DFT results

When SbS [P6_3mc, #186] is calculated with rVV10 (remark: doubtful), the density of states within about 0.2 eV of the Fermi level is 0.766 states/eV per atom and the mean Fermi velocity is 4.666 10⁵ m/s.
When La2PBr2 [P-3m1, #164] is calculated with vdW-DF-C09, the density of states within about 0.2 eV of the Fermi level is 0.342 states/eV per atom.
We ran GGA-PBEsol on TiRu2Ni [P4/mmm] (on the lattice of WRu2Ni) and found that its density of states within about 0.2 eV of the Fermi level is 1.003 states/eV per atom, its mean Fermi velocity is 3.871 10⁵ m/s, its shear modulus (Hill average) is 102.3 GPa, its Young's modulus (Hill average) is 268.0 GPa, its elastic constant C11 is 340.1 GPa and its elastic constant C12 is 159.9 GPa.
We ran GGA-PBEsol on IrAgNi2Al4 [I4mm] and found that its density of states within about 0.2 eV of the Fermi level is 0.425 states/eV per atom, its shear modulus (Hill average) is 55.29 GPa, its Young's modulus (Hill average) is 149.3 GPa, its elastic constant C11 is 269.6 GPa, its elastic constant C12 is 81.40 GPa and its elastic constant C13 is 147.8 GPa.
When Sc2FeVO6 [R3, #146] (-2.4% biaxial strain in the (0001) plane, other dimensions held) is calculated with rMS-RPBEl (remark: doubtful: a control may not isolate what it is meant to, or may not be quite as described), the density of states within about 0.2 eV of the Fermi level is 0.757 states/eV per atom.
We ran HSE on Sc2CoGaGe [C2/m, #12] (-1.5% uniaxial strain along [100]) and found that its density of states within about 0.2 eV of the Fermi level is 0.395 states/eV per atom.
When LaHgGa [P6_3/mmc, #194] (on the lattice of LaZnGa) is calculated with GGA-PBEsol, the density of states within about 0.2 eV of the Fermi level is 0.783 states/eV per atom.
We ran WC on Nb5Ta [P-62m, #189] (on the lattice of Hf5Ta) and found that its density of states within about 0.2 eV of the Fermi level is 1.828 states/eV per atom.
When Ag2CuAl4 [R3m] is calculated with r²SCAN (remark: doubtful), the density of states within about 0.2 eV of the Fermi level is 0.261 states/eV per atom.
We ran HSE on BaZnInGa2 [Imm2] and found that its density of states within about 0.2 eV of the Fermi level is 0.296 states/eV per atom, its shear modulus (Hill average) is 32.67 GPa, its Young's modulus (Hill average) is 79.22 GPa, its Poisson's ratio (Hill average) is 0.212, its longitudinal speed of sound in a polycrystal is 3.771 km/s and its transverse speed of sound in a polycrystal is 2.279 km/s.
When Ni4Pt4Cu [I4/mmm] (-1.5% biaxial strain in the (110) plane) is calculated with GGA-PBEsol, the density of states within about 0.2 eV of the Fermi level is 1.613 states/eV per atom, the spin polarisation near the Fermi level is -51.43 %, the largest spin moment on one atom is 0.626 μB, the energy relative to the unstrained cell is 4.587 meV/atom and the mean in-plane stress, positive in tension is -3.998 GPa.
When Pt5Ni3 [I-4m2, #119] is calculated with HSE, the density of states within about 0.2 eV of the Fermi level is 0.511 states/eV per atom, the spin polarisation near the Fermi level is -47.84 % and the largest spin moment on one atom is 1.234 μB.